Calculated properties

When Li4ZrS4 in I-42m is calculated with DFT (r2SCAN), the enthalpy of formation is -1.54 eV per atom.
When PdPt3Sn4 in Pm is calculated with DFT (PBEsol), the enthalpy of formation is -0.56 eV per atom.
When LuCu2GaS4 in I-4 is calculated with hybrid DFT (HSE06), the enthalpy of formation is -1.05 eV per atom.
We ran PET-OMat-S (machine-learned potential) on Mg3RhAl3Si2 in P-62m and found that its enthalpy of formation is -0.33 eV per atom.